First-principles data

crystal & case & functional & remark & E$_{vac}$ − E$_{CBM}$ [eV] \\
\hline
ZrSe$_{2}$ (zirconium selenide) & two-dimensional crystal & RPBE & - & 5.02 \\
Sb$_{2}$Se$_{3}$ & two-dimensional crystal & PBEsol & - & 4.45 \\
Bi$_{2}$Sb$_{2}$SeS$_{3}$Te$_{2}$ & two-dimensional crystal & HSE06 & doubtful & 4.72 \\
TiPt$_{2}$S$_{2}$Se$_{4}$ & two-dimensional crystal & SCAN & doubtful & 4.89 \\
WS$_{2}$ (tungsten sulfide) & two-dimensional crystal, uniaxially strained by -0.5% along a shortest lattice vector & r2SCAN & - & 3.99 \\
As$_{2}$Se$_{3}$ & two-dimensional crystal, uniaxially strained by +0.8% along a shortest lattice vector & PBE & - & 3.35 \\
InTe & sheet, on the lattice of InSe & HSE06@PBE & - & 3.52 \\
PbSnNF & sheet, -2.4% biaxial strain in its plane & PBEsol & - & 5.17 \\